First-principles data

Crystal, Symmetry, System, Functional, Remark, Result
Ag, Fm-3m, "Sc on Ag's site at the 1/2⟨110⟩ edge dislocation, Burgers vector 1/2⟨110⟩, line along ⟨112⟩, glide plane (111), one defect per 9.9 Å of line", r²SCAN on PBEsol geometries, this method missed its lab check, binding energy to the dislocation (positive if they attract) 0.11 eV
Ga dangling bond back-bonded to three N atoms near the interface of SiO2 on the polar faces of Al0.25Ga0.75N, -, "0.6 Å into the Al0.25Ga0.75N from interface 1, the metal face, (0001), of Al0.25Ga0.75N against SiO2, total charge 0, reaction: among the atoms of Ga-H + HCl, a step that breaks Ga-O, Ga-H and Cl-H and forms Al-Cl and H-H", HSE, "one path at one site in one model; a more direct path may be much lower; an end point may not be fully relaxed; may include a change elsewhere in the stack; more than one step, with one saddle converged; not checked against measurements", energy of the transition state relative to the neutral passivated site alone and HCl in the gas 1.09 eV
beta-Ga2O3, C2/m, "Os on Ga's site, charge +1, spin 1, on the Ga site with 6 O at a mean 2.00 Å, about Cs symmetry, nucleus: O with 3 Ga at 1.90 to 2.17 Å and 1 Os at 1.98 Å, 1.98 Å from the atom with the most spin", r²SCAN on HSE06 geometries, -, quadrupole coupling eQVzz/h of ¹⁷O -2.43 MHz; net spin on the atom (in its Voronoi cell) 0.088 electrons
an extra Ir atom in amorphous SiOCN with 11% H, -, "charge 0, mean over cells' lowest sites", r²SCAN+rVV10 on r²SCAN geometries, not checked against measurements; the glass is a bond-switching model, solution energy (against bulk Ir) 2.71 eV; solution energy (against a free Ir atom) -4.87 eV
the reaction CH3NH2* → CH2NH2* + H* on Al/Cu-terminated η2-CuAl(001) (axes b < c < a), -, -, harmonic transition-state theory on optB88-vdW//rev-vdW-DF2, the same calculation in rev-vdW-DF2 missed its lab check on barriers, "log10 of the forward rate constant in s⁻¹ (200 °C) -2.6; log10 of the forward rate constant in s⁻¹ (300 °C) -0.1; log10 of the forward rate constant in s⁻¹ (400 °C) 1.7; log10 of the backward rate constant in s⁻¹ (300 °C, per site at unit coverages) -1.9; log10 of the reaction probability per collision from the gas (300 °C) -5.1"
the aqueous cleavage of the Si-N bond of Si(NH2)2F-NHSiH3 (a cluster model of silicon nitride) by HF2⁻ with NH4⁺, -, "3 further explicit waters, etchant at 1 mol/L, its parts already together, an alternative to the lowest path found, associative path", r²SCAN-D4/SMD//B3LYP-D4, this method missed its lab check; ωB97M-V's Si-N barriers are far below those from measured etch rates, Gibbs energy barrier at 25 °C (largest rise from the reactants or any minimum reached first) 59.6 kJ/mol
the aqueous cleavage of the Ge-O bond of GeF3-OSi(OH)3 (a cluster model of a silicate of Ge) by HF with H3O⁺, -, "3 further explicit waters, etchant at 1 mol/L, its parts already together, associative path", LC-ωPBE-D3(BJ)/SMD//B3LYP-D4, "this method missed its lab check; no saddle was found, so a constrained structure stands in for it", "Gibbs energy of the first transition state relative to the separated reactants (Ge-F forms and H transfer, 25 °C) 32.2 kJ/mol"
α-Al2O3, R-3c, "interstitial Ta, net spin 2 μB at charge -1 and 1 μB at charge -2, in a metastable form at charge -2", DD-r²SCAN, one charge is never the lowest (negative U); the spin is unsure, transition level above valence band (-1/-2) 8.29 eV; transition level below conduction band (-1/-2) 1.86 eV